DFT results

We ran ωB97X-D3(BJ) on the product complex of the gas-phase ligand exchange InF3 + Al(C2H5)3 → In(C2H5)F2 + Al(C2H5)2F (singlet) and found that its r_In–F (bond cleaved in the reaction) is 2.15 Å, its Mayer bond order of the reaction's scissile In–F bond is 0.30, its r_Al–C (bond cleaved in the reaction) is 4.39 Å, its Mayer bond order of the reaction's scissile Al–C bond is 0.00, its In-C bond distance (bond that forms during the reaction) is 2.11 Å and its Mayer bond order of the In–C bond formed in the reaction is 1.07. When the transition state of the gas-phase abstraction InF3 + CH3 → InF2 + CH3F (doublet path) is calculated with ωB97X-D3(BJ), the r(In–F) for the bond being broken is 2.06 Å, the order of the breaking indium-fluorine bond from Mayer analysis is 0.54, the C···F separation in the nascent bond is 1.89 Å and the Mayer bond order of the incipient C···F bond is 0.24. We ran PBE0-D3(BJ) on gaseous InF(OH)2 and found that its In-L bond length (L bound through F) is 1.953 Å, its In-L bond length (L bound through O) is 1.958 Å, its intrinsic atomic orbital (IAO) charge of the central In atom is 1.52 e and its net atomic charge of the central indium atom by Bader partitioning is 1.91 e. We ran ωB97X-D3(BJ) on the gas-phase ligand-exchange reaction InF3 + Al(C2H5)3 → In(C2H5)F2 + Al(C2H5)2F and found that its internuclear separation of the reacting In–F bond in the first reactant is 1.92 Å, its BO_Mayer(In–F) of the reacting bond in reactant 1 is 0.91, its Hirshfeld partial charge on the In atom of the first reactant is 0.99 e, its length of the reacting Al–C bond in the second reactant is 1.96 Å, its Al-C Mayer BO (reacting bond, reactant 2) is 1.03 and its q_Hirshfeld(Al) in reactant 2 is 0.57 e.